Formula; Method; Remark; Result
amorphous Fe₆₉W₅B₂₆; r²SCAN; a learned potential made the glass; "specific heat capacity in the harmonic approximation at 500 K 0.460 kJ/(kg K); specific heat capacity in the harmonic approximation at 600 K 0.470 kJ/(kg K)"
amorphous 80.2SiO₂·15.6La₂O₃·4.2Al₂O₃; r2SCAN+rVV10; a learned potential made the glass; "density 3.523 g/cc; elastic modulus 64.120 GPa; average cation coordination 4.708; bond length averaged over all bonds 1.963 Å; ΔE_form -3.198 eV per atom"